We ran HSE06+D3(BJ) on C9H7As3 (P-1) (at 4 GPa) and found that its calculated minimum direct band gap is 0.832 eV. When rhombohedral Pb$_4$S$_2$SeTe (R3m) is calculated with DFT-PBEsol, the calculated minimum direct band gap is 0.325 eV. We ran hybrid DFT (HSE06) on tetragonal Ba$_5$Bi$_2$OSe (P4/mmm) and found that its calculated minimum direct band gap is 1.052 eV, its Hill-averaged shear modulus G$_H$ is 20.78 GPa, its Young's modulus (Voigt–Reuss–Hill average) is 51.92 GPa, its C11 is 65.96 GPa, its C12 is 18.58 GPa and its C13 is 19.19 GPa. When cubic LiLuRhSb (F-43m) is calculated with DFT (LDA), the calculated minimum direct band gap is 0.744 eV. We ran hybrid DFT (HSE06) on tetragonal PbSn$_2$Mg$_2$Te$_5$ (I4mm) (+3% strain along [110], no Poisson relaxation) and found that its calculated minimum direct band gap is 0.924 eV, its energy difference ΔE with respect to the unstrained lattice is 8.242 meV/atom and its tension-positive uniaxial stress is 2.720 GPa. When cubic Ba$_2$SnTiO$_6$ (Fm-3m) (-4.5% strain along [110], no Poisson relaxation) is calculated with hybrid DFT (HSE06), the calculated minimum direct band gap is 4.859 eV, the energy difference ΔE with respect to the unstrained lattice is 30.92 meV/atom and the tension-positive uniaxial stress is -16.86 GPa. When monoclinic C$_6$H$_8$N$_2$O$_2$ (P2$_1$/c) (+1% equibiaxial strain in (010)) is calculated with HSE06+D3, the calculated minimum direct band gap is 3.380 eV, the energy difference ΔE with respect to the unstrained lattice is 0.110 meV/atom and the avg. in-plane stress (+ = tension) is 0.328 GPa. We ran hybrid DFT (HSE06) on monoclinic Cs$_2$RbKCd$_4$Sb$_4$ (C2/m) and found that its calculated minimum direct band gap is 0.704 eV. We ran LAK on monoclinic Sr$_2$Ag$_2$ZrSe$_4$S (Cm) and found that its calculated minimum direct band gap is 0.836 eV. When monoclinic Ag$_2$YGaGeO$_6$ (C2) (fixed Ag$_2$InGaGeO$_6$ cell) is calculated with hybrid DFT (HSE06), the calculated minimum direct band gap is 2.971 eV and the median energy of optical excitations is 9.594 eV. When pyrite-type platinum diarsenide is calculated with HSEsol, the calculated minimum direct band gap is 1.397 eV. When SrNiBr6 (R-3) is calculated with AM05, the calculated minimum direct band gap is 0.421 eV. When monoclinic Al$_2$In$_4$SbPAs$_4$ (Cm) is calculated with DFT-PBEsol, the calculated minimum direct band gap is 0.224 eV. We ran evGW0@r2SCAN on MgZn5S4Te2 (R3) and found that its calculated minimum direct band gap is 2.887 eV and its median energy of optical excitations is 6.975 eV. We ran rev-vdW-DF2 on CuCN (P6mm) (+1.2% biaxial strain in the (11-20) plane) and found that its calculated minimum direct band gap is 1.643 eV. We ran r2SCAN+D3(BJ) on 3R-molybdenum(IV) selenide (R3m) (under uniaxial strain of +1% in the [0001] direction) and found that its calculated minimum direct band gap is 1.570 eV. In the lab, unstrained MoSe2 (2H, P63/mmc) shows a smallest direct gap of 1.6 eV. We ran DD-r2SCANH on SrSnTi2O6 (R3) (on the lattice of SrSnHf2O6) and found that its calculated minimum direct band gap is 3.123 eV. When monoclinic C$_6$H$_4$Br$_2$O$_2$Se (Pc) (at p = 1.5 GPa) is calculated with DD-r2SCANH, the calculated minimum direct band gap is 5.170 eV. We ran AK13 on LuBiO4 (P21/c) (-1% uniaxial strain along [001]) and found that its calculated minimum direct band gap is 1.544 eV. When Sr2LuBiO6 (C2/m) (-1.6% biaxial strain in the (010) plane) is calculated with hybrid DFT (HSE06), the calculated minimum direct band gap is 4.091 eV, the energy difference ΔE with respect to the unstrained lattice is 7.314 meV/atom and the avg. in-plane stress (+ = tension) is -4.888 GPa. When tetragonal BaSrCa$_2$S$_8$ (P422) is calculated with PBEsol+D3, the calculated minimum direct band gap is 1.251 eV. We ran r2SCAN+D4 on triclinic C$_{20}$H$_{13}$Br$_2$N (P-1) and found that its calculated minimum direct band gap is 3.155 eV. We ran B3LYP on chalcopyrite copper aluminium ditelluride (+3% biaxial strain in (001), no Poisson relaxation) and found that its calculated minimum direct band gap is 2.204 eV. In the lab, unstrained CuAlTe2 (I-42d) shows a band gap of 2.06 eV (approximate). When C4HClN2S2 (P21/c) (at 0.5 GPa) is calculated with HSEsol, the calculated minimum direct band gap is 2.272 eV. When ZnN3 (P21/c) (on the lattice of HgN3) is calculated with HSE06+D3 (remark: doubtful: a control may not isolate what it is meant to, or may not be quite as described), the calculated minimum direct band gap is 3.452 eV. When orthorhombic MgHg$_3$Se$_3$Te (Amm2) is calculated with hybrid DFT (HSE06), the calculated minimum direct band gap is 0.408 eV. We ran DFT (r2SCAN) on orthorhombic Sc$_2$S$_2$Te (Immm) and found that its calculated minimum direct band gap is 1.579 eV. When triclinic TaI$_5$ (tantalum(V) iodide) (P-1) (at p = 6 GPa) is calculated with rev-vdW-DF2, the calculated minimum direct band gap is 0.549 eV. When monoclinic TiPtS$_3$Se (Pm) is calculated with hybrid DFT (HSE06), the calculated minimum direct band gap is 1.513 eV. We ran TM on monoclinic CaO$_6$Cl$_2$ (C2/c) (fixed CaO$_6$Br$_2$ cell) and found that its calculated minimum direct band gap is 5.046 eV. When monoclinic C$_2$H$_7$NS (Cc) is calculated with HSEsol, the calculated minimum direct band gap is 4.819 eV. When tetragonal AgAlGeS$_4$ (I-4) (+2% strain along [001], no Poisson relaxation) is calculated with SCAN0, the calculated minimum direct band gap is 4.259 eV and the median energy of optical excitations is 7.840 eV.